DFT results

LAK run on NiAs-type CoSb finished: D(E) averaged from about 0.2 eV below to about 0.2 eV above E_F = 0.606 states/eV per atom, ⟨v_F⟩ = 5.388 10⁵ m/s